Task: estimate the r2SCAN+rVV10 on rev-vdW-DF2 geometries result for an ordered monolayer of the carboxylic acid C19H38O2 (R-COOH → RCOO* + H*, R = octadecyl, H* on a surface anion) on bare Cu2O(111) surface (3.23 molecules/nm², 1 per cell) (remark: this kind of calculation missed its lab check; such changes were mostly too negative; a non-stoichiometric surface may be more stable; protons moved, so the layer isn't quite the equation's product; includes a rearrangement of the surface).
Answer: work function shift relative to the uncoated surface, from the vacuum potential step in the absence of band bending -1.43 eV